With HSE06, we obtain for the v_Ga-H_i complex in cubic GaAs (charge -1, spin 1/2, about Cs symmetry, nucleus: As with 4 Ga at 2.45 to 2.47 Å, 4.14 Å from the atom with the most spin, mean of 2 alike) (remark: probably depends on the cell's size; the isotropic part lacks core polarization; in a test radical the isotropic part was over 25% off the all-electron value) an isotropic ⁷⁵As hyperfine coupling a of 6.88 MHz and an axial ⁷⁵As hyperfine coupling b (A∥ = a + 2b) of 9.97 MHz.